{"compound": "amorphous 1:2:1 indium-gallium-zinc oxide", "system": "O atom (bonded to 1 In, 1 Ga and 1 Zn; to 2 Ga and 1 Zn without the defect; 2.63 Å from the defect) at interstitial H (charge -1; as H on metal; nearest metals Zn at 1.7 Å, Ga at 1.9 Å, Zn at 2.6 Å, Ga at 2.9 Å and In at 3.0 Å)", "method": "r²SCAN", "remark": "not checked against measurements; a learned potential made the glass; usually not the lowest form at this charge; includes a lasting rearrangement of the glass; without the cell's charged background, about 0.2 eV higher per unit of positive charge; with the core hole its sign may differ", "O 1s binding energy shift in the initial-state approximation, relative to the O mean in the pristine film [eV]": -0.21, "initial-state ΔBE(O 1s) vs. the same atom without the defect [eV]": -0.20}
{"compound": "epitaxial Re strained to the in-plane lattice of Pd(110)", "method": "RPBE", "remark": "the same calculation in r2SCAN+rVV10 missed its lab check on wetting; the program warned about an electronic state; the slab's magnetism may be an artefact", "incremental formation energy per atom of layer 1 vs. unstrained bulk metal (negative values indicate wetting) [eV]": 1.64, "incremental formation energy per atom of layer 2 vs. unstrained bulk metal [eV]": -0.32, "incremental formation energy per atom of layer 3 vs. unstrained bulk metal [eV]": -0.14, "γ(1 ML/substrate) − γ(bare substrate), with μ_metal = E_bulk [J/m2]": 2.35, "average energy per atom to desorb the whole first monolayer as free atoms [eV]": 5.40, "energy per atom for the first ML to go subsurface, under the outermost substrate layer [eV]": -1.06}
{"compound": "Fe", "space_group": "Im-3m", "system": "interstitial C, ferromagnetic, under 1 bar each of CH4 and H2, if no compound forms", "method": "PBEsol on rescaled RPBE geometries", "remark": "the same calculation in RPBE missed its lab check on heats of solution", "log10 of the carbon solubility (atoms per host atom) at 100 °C": -17.6, "log10 of the carbon solubility (atoms per host atom) at 400 °C": -7.2, "log10 of the carbon solubility (atoms per host atom) at 800 °C": -2.2}
{"compound": "the gas-phase oxidative addition Rh(acac)(CO) + CH3CH2I → Rh(C2H5)(acac)I(CO)", "system": "acac: acetylacetonate", "method": "transition-state theory with Eckart tunneling on PW6B95-D3(BJ)//ωB97X-D3(BJ)", "remark": "the same calculation in ωB97M-V missed its lab check on rates; overstated, as the saddle lies below the reactants; may be far slower at low pressure; backside and radical paths weren't searched", "decadic logarithm of the reaction rate constant in cm³ per molecule per second at 100 °C in the high-pressure limit": -10.9, "decadic logarithm of the reaction rate constant in cm³ per molecule per second at 200 °C in the high-pressure limit": -11.9, "decadic logarithm of the reaction rate constant in cm³ per molecule per second at 300 °C in the high-pressure limit": -12.5, "decadic logarithm of the reaction rate constant in cm³ per molecule per second at 400 °C in the high-pressure limit": -12.9}
{"compound": "ZrP", "space_group": "Fm-3m", "system": "r2SCAN structure", "method": "PBEsol", "ballistic conductance per unit area across the (001) plane [×10¹⁵ S/m²]": 0.684, "ballistic conductance per unit area across the (110) plane [×10¹⁵ S/m²]": 0.784, "ballistic conductance per unit area across the (111) plane [×10¹⁵ S/m²]": 0.831}
{"compound": "amorphous 2:1:3 indium-gallium-zinc oxide", "system": "O atom (neighbours Ga at 1.78 Å (which has 3 O), Zn at 2.08 Å (4 O), In at 2.15 Å (5 O); 3.0 Å from the defect) at an O vacancy (charge +1; the missing O was bonded to 2 In, 1 Ga and 1 Zn; nearest metals In at 2.4 Å, In at 2.4 Å, Zn at 2.5 Å, Ga at 2.7 Å and Ga at 3.2 Å)", "method": "HSE06 on r2SCAN geometries", "remark": "a learned potential made the glass; it may ionize in a larger cell; this form is never the stable one in HSE06", "s-projected atomic spin population (PAW sphere) [electrons]": 0.005, "p-projected spin density integrated over the atomic PAW sphere [electrons]": 0.058}
{"compound": "adsorbed Fe monomer on graphene", "system": "adsorption only, no surface reaction", "method": "PBEsol", "remark": "the same calculation in r2SCAN+rVV10 missed its lab check", "−E_ads, relative to the free atom (positive for stable adsorption) [eV]": 1.45}
{"compound": "bare Ru(0001) versus methylated amorphous SiO2 (a model of SiOCH), with 2.8 Si-CH3 and 1.4 OH per nm²", "system": "initial uptake of bis(ethylcyclopentadienyl)ruthenium after the inhibitor pentanenitrile (100 Pa; a full layer wherever it stays), precursor at 10 Pa", "method": "transition-state theory on optB88-vdW//r2SCAN+rVV10 (no better than guessing on published processes)", "remark": "r2SCAN+rVV10 missed its lab check on sticking probabilities; first steps on ideal surfaces, not a film's selectivity; one patch of a glass that a learned potential made; the slab may have a lower form; this approach missed its lab check on selectivity; uptake on Ru(0001) is rough; uptake on SiOCH may be too high", "log10[uptake rate on Ru(0001) / uptake rate on SiOCH] at 350 °C": 12.4}
{"compound": "adsorbed Ru(CO)3 on Ru(10-15)", "method": "r2SCAN+rVV10//rev-vdW-DF2", "remark": "the same calculation in rev-vdW-DF2 missed its lab check", "reaction energy to form it from solid ruthenium and gaseous CH4, H2O and H2 [eV]": 3.14}
{"compound": "gaseous IrI(CO)3", "system": "name: tricarbonyliodoiridium", "method": "ωB97X-D3(BJ)", "energy of zero-point vibrations [eV]": 0.716, "minimum harmonic frequency ω_min [cm-1]": 40, "maximum harmonic vibrational wavenumber [cm-1]": 2268}
{"compound": "gas-phase reaction GeH3(OSiMe3) → GeH3 + OSiMe3", "method": "CCSD(T)//PBE0-D3(BJ)", "remark": "not checked against measurements", "BDE_298 [kJ/mol]": 439.0}
{"compound": "amorphous In-Ga-Zn oxide (In:Ga:Zn = 1:1:2)", "system": "O atom (bonded to 2 In and 2 Zn; 2.77 Å from the defect) at interstitial H (charge +1; as a hydroxyl; nearest metals Zn at 2.5 Å, Zn at 2.6 Å, In at 2.7 Å, In at 2.8 Å and Ga at 2.9 Å)", "method": "r²SCAN", "remark": "such values missed their lab check; a learned potential made the glass; includes a lasting rearrangement of the glass", "C_Q(¹⁷O) [MHz]": -3.11, "electric field gradient asymmetry parameter": 0.53}
{"compound": "a-In2O3", "system": "In atom (neighbours O at 2.09, 2.12, 2.20 and 2.20 Å; H at 1.73 Å; nearest metal In at 3.07 Å; 1.73 Å from the defect) at interstitial H (charge -1; as H on metal; nearest metals In at 1.7 Å, In at 2.0 Å, In at 3.0 Å, In at 3.1 Å and In at 3.1 Å)", "method": "LAK ΔSCF on r2SCAN geometries", "remark": "not checked against measurements; a learned potential made the glass; usually not the lowest form at this charge; includes a lasting rearrangement of the glass; without the cell's charged background, about 0.2 eV higher per unit of positive charge", "In 3d core-level binding energy shift relative to the In average in the defect-free film [eV]": 0.20}
{"compound": "hydroxylated anatase TiO2(001) at a terminal OH coverage of 4.7 nm⁻²", "system": "surface O atom (bonded to H and Ti, and to Ti of the adsorbate; 0.5 Å above the adsorbate-free surface's top heavy atom) beside the adsorbed product of the step O-TiCl3* + H2O → O-TiCl2(OH)* + HCl (earlier: TiCl4 binds at O-H and loses Cl as HCl), coverage 0.78 × 10¹⁴ cm⁻²", "method": "r2SCAN on r2SCAN+rVV10 geometries", "remark": "the real surface's full reconstruction is left out; the product may have lower forms", "initial-state Bader charge of O (no core hole) [e]": -1.28, "Q_Bader of O (final state, incl. core-hole charge) [e]": -0.80}
{"compound": "L12 Al3Sc Σ5 (210)[001] STGB containing Mn substituted for Al", "system": "GB solute coverage = 0.89 atoms nm⁻²", "method": "r2SCAN + Landauer transport", "remark": "this method missed its lab check on pure metals' clean boundaries; what a magnetic solute adds depends strongly on the functional; may not be converged", "change in specific resistance relative to the clean grain boundary [fΩ m²]": 0.35, "area-specific resistance [fΩ m²]": 1.89, "average probability of electron reflection [%]": 52.1, "specific Landauer conductance (per unit area) [×10¹⁵ S/m²]": 0.2761}
{"compound": "bare TiN(100)", "system": "reaction WCl5 → WCl4* + Cl*, 1.16 nm² cell, gas at 10 Pa", "method": "transition-state theory on optB88-vdW//r2SCAN+rVV10", "remark": "r2SCAN+rVV10 missed its lab check on sticking probabilities", "Arrhenius activation energy of the reaction from the adsorbed state at 250 °C [eV]": 0.87, "log10 of the surface reaction rate constant relative to the adsorbed state, k in s⁻¹, T = 250 °C": 4.5, "log10 of the reverse rate constant in s⁻¹ at 250 °C": 3.1, "log10 of the site-normalized forward reaction rate in s⁻¹ at 250 °C, treating the reaction as irreversible": 3.9}
{"compound": "intermetallic La2Rh7", "space_group": "No. 166", "system": "r2SCAN-relaxed structure", "method": "r2SCAN with spin–orbit coupling + Boltzmann transport with a constant mean free path", "remark": "the same calculation in r2SCAN missed its lab check; so anisotropic that a polycrystal's value can lie far from the mean", "low-field Hall coefficient R_0 for H ∥ a at T = 295 K [×10⁻¹⁰ m³/C]": 0.750, "ordinary Hall coefficient R_0 in the low-field limit (T = 295 K, H ∥ c, negative for electrons) [×10⁻¹⁰ m³/C]": 1.92, "ordinary R_H at 295 K (low-field limit, directional average, negative if electron-like) [×10⁻¹⁰ m³/C]": 1.14}
{"compound": "Al on the Hf sublattice paired with a missing O atom at the 180° ferroelectric domain wall on (100) in polar orthorhombic (Pca2₁) HfO2", "system": "tetragonal mode preserved across the wall, polar layers in registry, charge state +1, defect pair at (0, 0, 0) and (0.25, -0.25, 0.25) in the nonpolar parent cell, 3-fold coordinated O site, one pair per 51 Å² of wall, wall motion with O remaining inside its cation tetrahedron", "method": "r2SCAN on r2SCAN+rVV10 geometries", "remark": "not checked against measurements; depends on the cell's width", "domain-wall propagation barrier in the absence of the defect, at equal wall area [eV]": 0.321}
{"compound": "initially bare Al(110), after adsorbing 1.1 O per nm²", "system": "0.90 nm² cell", "method": "rev-vdW-DF2//r2SCAN+rVV10", "remark": "r2SCAN+rVV10 missed its lab check on level shifts", "electronic work function [eV]": 4.21, "change in work function from the unmodified surface [eV]": -0.05}
{"compound": "the reaction CF3C(O)O* → CF3CO* + O* on Ir(111)", "method": "r2SCAN+rVV10//rev-vdW-DF2", "remark": "the same calculation in rev-vdW-DF2 missed its lab check", "activation barrier relative to the adsorbed reactant [eV]": 1.29}
{"compound": "W(110)–monoclinic HfO2(010)–W(110) junction with O added at an areal density of 5.6 nm⁻²", "system": "O atom (bonded to 1 Al at 1.89 Å, 1 W at 2.01 Å and 1 Hf at 2.09 Å; bonded to the added Al; 2.0 Å into the monoclinic HfO2(010) from the electrode's outer plane) at Al on Hf's site (3.0 Å into the monoclinic HfO2(010) from the electrode's outer plane) in a stack", "method": "r2SCAN ΔSCF", "remark": "atoms' shifts narrowly missed their lab check; one small model of the interface; the shift's zero is unsure by a few tenths of an eV", "O 1s binding energy minus its mean over atoms 3 to 5.5 Å from the metal in monoclinic HfO2(010) without the defect [eV]": -0.96}
{"compound": "low-density amorphous structure of InGaZnO4 at 5.53 grams per cubic centimetre", "system": "O atom (bonded to 1 In and 3 Zn; 3.23 Å from the defect) at interstitial H (charge -1; as H on metal; nearest metals Zn at 1.7 Å, Zn at 1.7 Å, Ga at 3.3 Å, Zn at 3.5 Å and In at 3.7 Å)", "method": "r²SCAN", "remark": "not checked against measurements; a learned potential made the glass; usually not the lowest form at this charge; without the cell's charged background, about 0.2 eV higher per unit of positive charge; with the core hole its sign may differ", "O 1s binding energy shift in the initial-state approximation, relative to the O mean in the pristine film [eV]": 0.19, "initial-state ΔBE(O 1s) vs. the same atom without the defect [eV]": 0.06}
{"compound": "gaseous InCl3(CO)", "system": "name: carbonyltrichloroindium", "method": "ωB97M-V without VV10//ωB97X-D3(BJ)", "remark": "not checked against measurements", "isotropic static electronic polarizability [Å3]": 13.3}
{"compound": "dissociation of adsorbed CH2CHCHCH into adsorbed CHCHCHCH and H on Mo(110)", "method": "r2SCAN+rVV10//rev-vdW-DF2", "remark": "not checked against measurements", "reaction energy E_rxn, non-interacting separate adsorbates [eV]": -0.67}